formula & symmetry & system & method & remark & result \\
\hline
Co atom inserted into amorphous AlN & - & mean over the most stable site of each cell & PBEsol on r2SCAN geometries & not checked against measurements; a learned potential made the glass; an electronic state is unsure; charge or spin leaves the guest in some cells; inside a band & charge-state transition level (3+/2+) referenced to the VBM -0.40 eV \\
corundum (aluminum(III) oxide) & - & Ca-on-Al substitution complexed with a Si-on-Al substitution, charge 0, atom: Ca with 6 O at 2.07 to 2.33 Å, part of the defect & DFT-r2SCAN & - & Ca Bader charge q (ground state) 1.50 e \\
GaN (gallium mononitride) & - & In-on-Ga substitution complexed with a Mn-on-Ga substitution, charge +2, spin 1, about C1 symmetry, nucleus: Ga with 4 N at 1.92 to 2.05 Å, 3.21 Å from the atom with the most spin & DFT-HSE06 & - & ⁶⁹Ga quadrupole coupling constant 31.7 MHz; η$_{EFG}$ 0.03; spin-up minus spin-down electron count in the atom's Voronoi cell 0.008 electrons; s-orbital spin population in the atom's PAW sphere 0.003 electrons; p-projected spin magnetization within the atom's PAW sphere 0.006 electrons; d-projected spin magnetization within the atom's PAW sphere -0.001 electrons \\
Cl-adsorbed Au(100) (θ = 3.0 Cl/nm², initially adsorbate-free surface) & - & reaction 1/2 Cl2(g) → Cl(surface), surface area of 1.34 nm² per cell & rev-vdW-DF2//r2SCAN+rVV10 & r2SCAN+rVV10 missed its lab check & average reaction energy from zero to this coverage -1.31 eV; mean reaction energy between 0.7 nm⁻² and this coverage -1.31 eV \\
a-In–Ga–Zn–O with cation ratio In:Ga:Zn = 3:1:1 & - & O atom (neighbours In at 1.99 Å (which has 4 O), In at 2.12 Å (5 O), In at 2.13 Å (6 O)), no defects, quench #6, broadening = 1 eV, energy calibrated to expt. ZnO peak & r2SCAN with half a core hole & such values missed their lab check; a learned potential made the glass & onset energy of the oxygen K-edge NEXAFS spectrum at the 0.25 Mb level 531.07 eV; centre of gravity of the oxygen K-edge X-ray absorption spectrum over 528–548 eV 538.52 eV; location of the 1st of 3 maxima in the O K-edge absorption cross-section 533.7 eV; energy of the 2nd of 3 maxima in the oxygen K-edge X-ray absorption spectrum 538.0 eV; energy of the 3rd of 3 absorption maxima at the oxygen K edge 545.2 eV \\
uncovered (111) face of aluminum & - & band of the symmetric N-C stretch of CH3 bonded to N (mixed with the rock of CH3 bonded to N; one mode per cell) at the reacting site after the step SiMe3(NMe2) → SiMe3* + NMe2*, in-plane cell area of 1.1 nm² & DFT-PBEsol & such values missed their lab check in r2SCAN+rVV10; the product may have lower forms & harmonic normal-mode frequency 963 cm-1 \\
zinc-blende GaP & F-43m & N on P's site next to a vacancy of Ga, charge -3, C3v symmetry, local vibrational mode: the highest of 2, 2-fold degenerate & DFT-r2SCAN & - & mode frequency (harmonic) 643 cm-1; vibrational wavenumber in the harmonic approximation using a cell with 64 sites and a single k point 645 cm-1; localised-mode wavenumber in the harmonic approximation for ¹⁵N rather than ¹⁴N on the defect's N site 623 cm-1 \\
Si (elemental silicon) & - & Ga on a lattice site complexed with interstitial Mn, charge 0, spin 2, about Cs symmetry, nucleus: Si with 4 Si at 2.33 to 2.42 Å and 1 Mn at 2.49 Å, 2.49 Å from the atom with the most spin, mean of 2 alike & DFT-HSE06 & - & spin-up minus spin-down electron count in the atom's Voronoi cell 0.031 electrons; s-orbital spin population in the atom's PAW sphere -0.003 electrons; p-projected spin magnetization within the atom's PAW sphere 0.010 electrons; d-projected spin magnetization within the atom's PAW sphere 0.003 electrons \\
acac-release step BHOC(CH$_{3}$)(CHC(CH$_{3}$)(O))* ⟶ acac* + BH* at the Ir(100) surface & - & acac: acetylacetonate & harmonic transition-state theory on RPBE//rev-vdW-DF2 & - & log10 of the forward rate coefficient in s⁻¹ at 200 °C 6.4; log10 of the forward rate coefficient in s⁻¹ at 300 °C 7.5; log10 of the forward rate coefficient in s⁻¹ at 400 °C 8.3; log10 of the reverse rate constant in s⁻¹ at 300 °C, per site at unit coverages 2.2 \\
polar Pca2_1 ZrO$_{2}$(001) slab between the Ti faces of two TiN(111) electrodes shorted together & - & 8 cation planes thick, rock-salt TiN strained to fit the film, abrupt single-domain model, polarization counted from cubic fluorite, with 1 O removed for each outermost cation at its top interface, polarized away from the top interface & TASK on r2SCAN+rVV10 geometries & not checked against measurements; a band edge is near the Fermi level in r2SCAN+rVV10, so carriers may spill into the film; electrons in the film probably pin an interface's barrier; a band edge is near the Fermi level in r2SCAN+rVV10, so carriers may spill into the film in the reference capacitor; electrons in the film probably pin an interface's barrier in the reference capacitor & ΔΦ$_{Bn}$ (top interface, vs. stoichiometric interface) 0.37 eV \\
amorphous InZnO_x (In/Zn = 1/5) & - & Zn atom (with a share of the trapped electrons; neighbours O at 1.95, 1.95 and 2.07 Å; nearest metal In at 2.68 Å; 1.95 Å from the defect) at an O vacancy (charge 0; the missing O was bonded to 2 In and 2 Zn; nearest metals In at 1.2 Å, Zn at 2.0 Å, In at 2.5 Å, Zn at 2.7 Å and Zn at 3.6 Å) & DFT-r2SCAN & a learned potential made the glass & defect-induced increase in the s-electron population of the atom's sphere 0.05 \\
Aurivillius-phase strontium bismuth tantalum oxide & #36 & Er-on-Sr substitution & DD-RSH-CAM & a further charge may be stable; this method missed its lab check & maximum stable charge state, q$_{max}$ 1 e; lowest stable charge state 0.00 e \\